1. ordered Sn0.125Ge0.25Si0.625 (P3m1): HSE06 minimum optical phonon frequency ω_min at the Γ point (imaginary modes negative) 50.77 cm⁻¹
2. AuZnGaSe3 (Cm): r2SCAN density 6.580 g/cm^3, mean nearest-neighbour (NN) spacing 2.438 Å, a-axis lattice constant 13.47 Å, b-axis length 4.024 Å, lattice constant c 5.870 Å, conventional-cell β 115.5 °